Computed values

The La_Hf–V_O pair in baddeleyite-type HfO2 (charge -2, spin 1/2, on the O site with 3 Hf at a mean 2.08 Å, about C1 symmetry, nucleus: Hf with 6 O at 2.03 to 2.31 Å, 3.24 Å from the atom with the most spin) was studied in PBEsol on HSE06 geometries (remark: hardly checked against measurements for such a metal; the orbital term is left out, and may be large; the isotropic part lacks core polarization), where its isotropic ¹⁷⁷Hf hyperfine coupling a equals -0.17 MHz and its axial ¹⁷⁷Hf hyperfine coupling b (A∥ = a + 2b) equals -2.37 MHz.